DFT results

With rev-vdW-DF2, we obtain for bromine loss from adsorbed MoO2Br (MoO2Br* → MoO2* + Br*) on the Mo/Si-terminated (110) slab of tetragonal MoSi2 (remark: this method puts whole depositions too far uphill) a ΔE of reaction with adsorbates at infinite separation of 0.09 eV.

With r²SCAN, we obtain for an O vacancy paired with a substitutional Li impurity at the Ga site in β-gallium oxide (3 Ga around the O site (mean 1.91 Å) and 6 O around the Ga site (mean 2.00 Å), M = 1 μ_B for charge -1, 0 μ_B for charge -2, charge -2 in its metastable form) (remark: one charge is never the lowest (negative U); such barriers missed their lab check, and real ones can be far lower) a classical electron capture barrier at charge -1 from the configuration coordinate diagram of 0.21 eV and a Marcus barrier for conduction-band electron capture by the -1 charge state of 0.18 eV.

Calculations on neutral loss of PF3 on electron ionization of gaseous Ru(PF3)5 (products: Ru(PF3)4⁺ + PF3 + 2 e⁻) with r2SCAN-D4//ωB97X-D3(BJ) (remark: not checked against measurements) yield a thermochemical threshold at 0 K of 9.41 eV.

With LAK on r2SCAN geometries, we obtain for an O atom (bonded to 3 In and 1 Zn; 3.06 Å from the defect) at an O vacancy holding two H (charge +2; as one H on metal and a hydroxyl; the missing O was bonded to 2 In and 2 Zn; nearest metals In at 2.1 Å, Zn at 2.1 Å, Zn at 2.4 Å, In at 2.8 Å and Zn at 3.0 Å) in non-crystalline In-Zn oxide of metal composition In:Zn = 1:2 (remark: such values missed their lab check; a learned potential made the glass) a NQCC C_Q for ¹⁷O of -2.02 MHz.

With B3LYP-D4/C-PCM with no outer waters, we obtain for Ru(C2H8N2)2(H2O)2²⁺ (aq) (octahedral, singlet, ligand bound by 4 amine N; ligand, in any protonation state: ethylenediamine) an oxygen–hydrogen bond length for the most positive hydrogen of 0.970 Å, a zero-point energy correction of 741.6 kJ mol⁻¹ and a co-ordination number of the ruthenium centre of 6.

With HSE06 on r2SCAN geometries, we obtain for an H atom (neighbours Zn at 1.69 Å (which has 3 O), Zn at 1.69 Å (3 O); nearest O at 2.63 and 2.71 Å) at an O vacancy holding one H (charge +1; as H on metal; the missing O was bonded to 1 Ga and 3 Zn; nearest metals Zn at 1.8 Å, Zn at 1.8 Å, Zn at 2.7 Å, Zn at 2.9 Å and Ga at 2.9 Å) in amorphous 1:3:6 indium-gallium-zinc oxide (remark: such values missed their lab check, which had only other elements; a learned potential made the glass; includes a lasting rearrangement of the glass) a nuclear quadrupole coupling constant C_Q of ²H of 0.055 MHz and a quadrupolar asymmetry parameter ηQ of 0.60.

With TASK on r2SCAN geometries, we obtain for GaAs:Hg (F-43m, N_Hg = 6.9×10²⁰ cm⁻³, 3.12% of Ga sites) (periodic neutral impurities, r2SCAN lattice of the undoped host, spin-orbit coupling neglected) (remark: the same calculation in HSE06 missed its lab check) a theoretical bandgap shift upon doping, measured between the host-like band edges of -0.133 eV.

Calculations on an O atom (bonded to 4 In; 3.77 Å from the defect) at interstitial H (charge +1; as a hydroxyl; nearest metals In at 2.6 Å, In at 2.6 Å, In at 2.8 Å, Zn at 2.9 Å and Zn at 3.1 Å) in non-crystalline In-Zn oxide of metal composition In:Zn = 1:1 with HSE06 on r2SCAN geometries (remark: such values missed their lab check; a learned potential made the glass; the sign means little, as η is near 1) yield a NQCC C_Q for ¹⁷O of -2.41 MHz.